With DFT-HSE06, we obtain for Ga on Al's site next to interstitial O in alpha-Al2O3 (space group R-3c) (charge -1, spin 1/2, about C1 symmetry, nucleus: Al with 6 O at 1.84 to 2.04 Å, 2.73 Å from the atom with the most spin) (remark: this charge is never the stable one; the isotropic part lacks core polarization) an isotropic component of the aluminum-27 hyperfine interaction of -11.6 MHz and a ²⁷Al anisotropic hyperfine constant b (A∥ = a + 2b) of 0.72 MHz.

With PBEsol on HSE06 geometries, we obtain for substitutional vanadium on the Al site in 2H-AlN (charge 0, spin 1, about C3v symmetry, nucleus: Al with 4 N at 1.88 to 1.90 Å, 3.12 Å from the atom with the most spin, mean of 3 alike) (remark: the isotropic part lacks core polarization) an isotropic component of the aluminum-27 hyperfine interaction of 4.84 MHz and a ²⁷Al anisotropic hyperfine constant b (A∥ = a + 2b) of 0.54 MHz.